Crystal & Symmetry & Method & Effective density of states in the valence band at room temperature [cm⁻³] & Energy separation to the next valence band of the same spin [eV] & Energy offset to the valence-band maximum of the other spin channel [eV] \\
\hline
RbPuO3(SeO3) & P1 & r²SCAN & 2.8e+20 & 0.41 & 0.10 \\
hexagonal strontium cobaltite & - & r²SCAN+U & 9.9e+19 & 0.26 & 0.33 \\
K2PuAs2O6 & C2/m & r²SCAN & 4.9e+20 & 0.00 & 0.70 \\
manganese(III) metaphosphate (MnP3O9) & Cc & r²SCAN+U & 3e+20 & 0.02 & 0.88 \\
Yb2Zn(SO4)2(TeO3)2 & P-1 & r²SCAN & 6.3e+20 & 0.01 & 0.04 \\
BaGdF5 & C2/c & r²SCAN & 4.6e+20 & 0.00 & 0.34 \\
KNa2IrO4 & I-4 & r²SCAN & 9.7e+20 & 0.00 & 0.80 \\
BaCe2AgS5 & I4/mcm & r²SCAN & 1.9e+21 & 0.00 & 0.18 \\
CsAgPu2S4 & Cmcm & r²SCAN+rVV10 & 5.7e+18 & 0.21 & 1.26 \\
ScTaV2O6 & R3 & r²SCAN+U & 3.1e+20 & 0.04 & 0.02 \\
Gd3(BO3)2F3 & C2/c & r²SCAN & 8e+20 & 0.02 & 0.02 \\
V9O22 & P2_1 & r²SCAN+U & 7.1e+20 & 0.00 & 1.42 \\
C12H18Dy2N2NiO20 & P-1 & r²SCAN+U+rVV10 & 4.7e+20 & 0.45 & 0.55 \\
Cs2KCmI6 & Fm-3m & r²SCAN+rVV10 & 4.2e+20 & 0.00 & 0.00 \\
Sr3U4N9 & R3 & r²SCAN & 8.7e+20 & 0.08 & 0.13 \\
LiBaVCl6 & P312 & r²SCAN+U+rVV10 & 2.6e+20 & 0.05 & 1.03 \\